Calculated properties

compound	space group	theory	result
Y2IrPd3Ge4	P4mm	r2SCAN	CIELAB lightness L* 74; CIELAB a* 8; CIELAB b* (+ yellow, − blue) 13; colour coordinate C* (CIELAB) 15
C12H24INaO6	R-3	r²SCAN+rVV10	m_h (∥ ab) 19 m_0; hole effective mass along the c axis 45 m_0
C₆H₄IN₃	P2₁/c, no. 14	r²SCAN+rVV10	C 2p electron count per atom (filled states) 2.8; occupied C 2p band center relative to the valence band maximum -5.28 eV; H 1s electron count per atom (filled states) 0.7; occupied H 1s band center relative to the valence band maximum -6.40 eV; N 2p electron count per atom (filled states) 3.1; occupied N 2p band center relative to the valence band maximum -5.08 eV
Mn₃Al₂Si₃O₁₂	Ia3̄d, no. 230	r²SCAN+U	magnitude of C_Q(Al) 2.15 MHz; maximum aluminum nuclear quadrupole resonance (NQR) frequency 0.645 MHz; zz component of the Si electric-field-gradient tensor in its principal axis system -1.64 ×10²¹ V/m²; asymmetry parameter of the electric field gradient at Si 0.00; zz component of the O electric-field-gradient tensor in its principal axis system 5.75 ×10²¹ V/m²; asymmetry parameter of the electric field gradient at O 0.25
Y₂CuGe₆	Amm2, no. 38	r2SCAN	formation energy from the elements -0.44 eV/atom
Pd₅Cu₄Al	P4/mmm, no. 123	r2SCAN	product of resistivity and electron mean free path along the least favourable axis 18.2 ×10⁻¹⁶ Ω m²
alpha-cesium pentaborate	-	r2SCAN	electron effective mass m_e* along the b direction 0.49 m_0; electron effective mass m_e* at 2° from the (001) normal 0.53 m_0; conduction-band effective mass at 2° from the a axis 0.68 m_0
AgPF₆ (silver hexafluorophosphate)	Fm3̄m, no. 225	r2SCAN	m_e* 0.65 m_0